Compound  Space group  Functional  Result
HfMoO4(SeO3)  P3, #143  DFT (r2SCAN)  net magnetic moment 0.0 μB per atom
yttrium ruthenate pyrochlore  -  DFT (r2SCAN)  density 6.25 g/cm³; energy above competing phases -19 meV/atom; cohesive energy 6.16 eV/atom
CrMnGeC  P63mc, #186  DFT (PBE)  formation energy -0.1 eV per atom
NaCu4As2  R-3m, #166  r2SCAN+rVV10  bulk modulus 66 GPa